Simulation summary

According to PBE, Hf2 O8 Ta1 Zr1 (Pmm2) (under biaxial strain of -1% in the (001) plane) has a calculated bandgap of 0.0 eV. At the SCAN level, Ir3 Mn1 (Cmcm) (under biaxial strain of +2% in the (001) plane) shows a density of states within about 0.4 eV of the Fermi energy of 0.884 states/eV per atom, a largest on-site spin moment of 3.138 μ_B, a total energy per atom referenced to zero strain of 19.87 meV/atom and a direction-averaged in-plane stress σ_ip (positive for tension) of 10.79 GPa. At the PBEsol level, a two-dimensional structure of Ga1 Se1 Te1 Tl1 (remark: doubtful: the smearing may have much effect on the result) shows an average in-plane Young's modulus of the sheet of 37.86 N/m. At the GLLB-SC level, Hf1 O4 Zr1 (Pc) (at p = 8 GPa) shows an average electron effective mass of 1.57 mₑ. According to revPBE, MnCoTe (F-43m) has a net magnetization of 1.3 Bohr magnetons per atom. At the PBE level, Mo1 S5 Ti1 (Pmn2_1) (at p = 4 GPa) shows a density of states within about 0.4 eV of the Fermi energy of 0.575 states/eV per atom. At the rigid-ion Morse (force field) level, Mg3 O5 Zn2 (R-3m) shows a stiffness matrix element C44 of 101.8 GPa. At the PBE+U level, Mn1 O1 (I-4m2) (under biaxial strain of -0.75% in the (001) plane) shows a largest on-site spin moment of 4.418 μ_B. When unstrained Mn1 O1 (Fm-3m) is measured, the ordered moment is 5 μB (for Mn, neutron diffraction). At the PBEsol level, Ge1 O8 Si2 Zr1 (I-4) shows a cell length a of 4.581 Å, a c-axis length of 10.75 Å, a crystallographic density D_x of 5.122 g/cm^3 and a nearest-neighbor distance averaged over all atoms of 1.722 Å. At the PBEsol level, Mn5 O8 (C2/m) (-2.4% [010] uniaxial strain) (remark: doubtful: this method may have relaxed the cell to another structure than the given one) shows a distance from oxygen to the furthest atom in its first coordination sphere of 2.072 Å and a mean ε_trans of 0.652 %. According to WC, Al1 Pb1 Y1 (Cmcm) (remark: doubtful: it includes the strain energy of another functional's geometry) has an E_form of -0.4 eV per atom. At the PBEsol level, Al1 Cu2 In1 O4 (P-6m2) (+2% [0001] uniaxial strain) shows a mean ε_trans of -0.729 %. According to PBEsol, S1 Se2 Zn3 (P3m1) has a softest optical mode frequency at q = 0 (negative if unstable) of 48.28 cm-1, a mean clamped-ion dielectric constant of 6.978 and a n_avg (long-wavelength limit, mean over directions) of 2.642. At the LAK level, Au4SrP2 (R-3m) shows a mean atomic volume of 21 Å³/atom. According to PET-OMAD-S+D3(BJ) (machine-learned potential), Al1 N6 Sc5 (P-6m2) (remark: without LO-TO splitting) has a highest-frequency Γ mode without LO–TO splitting of 775 cm-1. According to PBE, ZnSnAs2 (P-4m2) (on the lattice of ZnSnP2) has a softest optical mode frequency at q = 0 (negative if unstable) of 34.89 cm-1.